monostrontium ruthenate [I4/mcm, #140]
functional: DFT (PBE)
net magnetic moment μ: 0.35 μ_B/atom
observed: SrRuO3 (Pnma): saturation moment per atom 0.32 μB

GaAlCu$_2$O$_4$ [P$\bar{3}$m1, #164], -2% biaxial strain in the (0001) plane
functional: WC
electron effective mass: 0.52 mₑ

CuAu-I AlGaAs$_2$, -1% biaxial strain in the (001) plane
functional: DFT (PBEsol)
volume per atom: 22.8 Å³/atom

cesium strontium bromide [P1, #1]
functional: PET-OMat-S (machine-learned potential)
volume per atom: 44.1 Å³/atom